Simulation summary

## gaseous CuCp(CNMe), name: (cyclopentadienyl)(methyl isocyanide)copper
binary-encounter-Bethe (BEB) theory on G0W0 levels//ωB97X-D3(BJ) results
remark: not checked against measurements
total electron-impact ionization cross section at 8 eV: 0.301 Å²
total electron-impact ionization cross section at 10 eV: 1.11 Å²
total electron-impact ionization cross section at 12 eV: 2.09 Å²
total electron-impact ionization cross section at 15 eV: 4.42 Å²
total electron-impact ionization cross section at 20 eV: 8.80 Å²
total electron-impact ionization cross section at 30 eV: 15.5 Å²

## gaseous FeMe, name: methyliron
binary-encounter-Bethe (BEB) theory on G0W0 levels//ωB97X-D3(BJ) results
remark: not checked against measurements
total electron-impact ionization cross section at 8 eV: 0.158 Å²
total electron-impact ionization cross section at 10 eV: 0.540 Å²
total electron-impact ionization cross section at 12 eV: 1.12 Å²
total electron-impact ionization cross section at 15 eV: 2.14 Å²
total electron-impact ionization cross section at 20 eV: 3.80 Å²
total electron-impact ionization cross section at 30 eV: 5.97 Å²

## gaseous Co(CO)(NO)(NMe3), name: carbonyl(nitrosyl)(trimethylamine)cobalt
binary-encounter-Bethe (BEB) theory on Hartree-Fock orbitals with an ωB97M-V threshold results
remark: not checked against measurements; its ionization threshold is unsure; spin-contaminated
total electron-impact ionization cross section at 8 eV: 0.0729 Å²
total electron-impact ionization cross section at 10 eV: 0.343 Å²
total electron-impact ionization cross section at 12 eV: 0.750 Å²
total electron-impact ionization cross section at 15 eV: 1.59 Å²
total electron-impact ionization cross section at 20 eV: 4.32 Å²
total electron-impact ionization cross section at 30 eV: 9.79 Å²